DFT results

Task: estimate the HSE06 result for BiPbAg4 (#216).
Answer: lowest zone-center optical phonon frequency (negative if imaginary) 33.31 cm⁻¹